GaAlAsBi (R3m) (+1% biaxial strain in the (11-20) plane, other dimensions held) was studied in DFT (LDA), where its density of states within about 0.2 eV of the Fermi energy equals 0.069 states/eV per atom, its strain energy per atom equals 2.281 meV per atom and its average in-plane stress (σ$_{xx}$ + σ$_{yy}$)/2 (tensile > 0) equals 1.296 GPa.